DFT results

At the PBE0 level, K2HgSiTe4 [I-42m] (-0.75% uniaxial strain along [001]) shows a calculated band gap of 2.2 eV. According to evGW0@r2SCAN, InAl3BAs5 [Cm, #8] has a calculated band gap of 1.5 eV. At the DFT (PBEsol) level, Mg3Hg4Se2Te5 [R3m, #160] (under 2 GPa pressure) shows a calculated band gap of 0.0 eV. According to hybrid DFT (HSE06), TaNbW2Co8 [P3m1] (-3% uniaxial strain along [1-100]) has a calculated band gap of 0.0 eV. At the RS-DDH level, CBrF3 (bromotrifluoromethane) [Cmc21, #36] shows a calculated band gap of 9.4 eV. At the DFT (r2SCAN) level, strontium uranium manganese oxide (Sr2UMnO6) [Fm-3m, #225] (remark: doubtful) shows a calculated band gap of 0.0 eV. At the LDA (VWN) level, gold tantalum fluoride (AuTaF6) [P42/mcm, #132] shows a calculated band gap of 1.5 eV. According to HISS, V7Sn [I4/mmm] has a calculated band gap of 0.0 eV. At the DD-RSH-CAM level, C3H10Cl2N2O4 [P-1] shows a calculated band gap of 10.5 eV. At the BEEF-vdW level, ordered Y3Ru2Zn0.5Cd0.5 [P4/mmm, #123] (under 1 GPa pressure) shows a calculated band gap of 0.0 eV. At the HSE06+D3(BJ) level, C4H5N2O3P [P21/c, #14] (under 4 GPa pressure) shows a calculated band gap of 3.8 eV. According to hybrid DFT (HSE06), indium aluminum oxide (InAl11O17) [P63/mmc, #194] ((10-10) plane strained biaxially by -1%) has a calculated band gap of 4.8 eV.